First-principles data

At the r2SCAN+rVV10 level, the band of the symmetric Mo-F stretch of F bonded to Mo (one mode per cell) at the reacting site before the step O-MoF5* + H2O → O-MoF4(OH)* + HF (earlier: MoF6 binds at O-H and loses F as HF) on hydroxyl-terminated monoclinic HfO2(-111) with 2.3 terminal and 2.3 bridged OH per nm² (1.3 nm² cell) (remark: not checked against measurements; other bonds also changed, which the equation doesn't show) shows an infrared intensity (per cell, field normal to the surface) of 130 km/mol. At the r2SCAN+rVV10 level, the band of the symmetric N-C stretch of CH2 bonded to C and N (mixed with the antisymmetric Hf-N stretch of N bonded to two C and Hf; skeletal bend at N bonded to two C and Hf; the lower in wavenumber of 2 such; one mode per cell) at the reacting site after the step Si-H* + Hf(NEt2)4 → Si-Hf(NEt2)3* + HNEt2 on 2×1-reconstructed (100) face of silicon with one hydrogen atom chemisorbed on every dimer atom (1.2 nm² cell) (remark: not checked against measurements; the product may have lower forms) shows an infrared intensity (per cell, field normal to the surface) of 1.6 km/mol. At the r2SCAN+rVV10 level, the band of the C-H stretch of CH2 bonded to two C (mixed with the symmetric C-H stretch of CH2 bonded to two C; one mode per cell) at the reacting site after the step O-H* + Ir(EtCp)(cod) → O-Ir(cod)* + EtCpH (cod = 1,5-cyclooctadiene) on low-cristobalite SiO2(101) (single-silanol coverage: 4.9 nm⁻²) (1.6 nm² cell) (remark: not checked against measurements; the product may have lower forms) shows an infrared intensity (per cell, field normal to the surface) of 0.5 km/mol. According to DFT-PBEsol, the band of the free N-H stretch of hydrogen-bonded NH2 bonded to Hf and Si (one mode per cell) at the reacting site before the step N-HfCl2(NH2)* + NH3 → N-HfCl(NH2)2* + HCl (earlier: HfCl4 binds at N-H and loses Cl as HCl, then NH3 replaces the grafted group's Cl with NH2, releasing HCl) on β-Si3N4(0001) with surface densities of 6.0 nm⁻² for NH2 and 6.0 nm⁻² for NH (1.5 nm² cell) (remark: not checked against measurements; rough, from few k-points) has an infrared intensity (per cell, summed over both in-plane directions) of 51 km/mol.